DFT results

With DFT-r2SCAN, we obtain for Na3AlP2 (space group C2/c, monoclinic) a conduction-band effective mass of 0.49 m_e.
Calculations on β-zirconium nitride chloride ((0001) biaxial strain, ε = -1.5%) with r2SCAN+D3(BJ) yield a conduction-band effective mass of 0.77 m_e.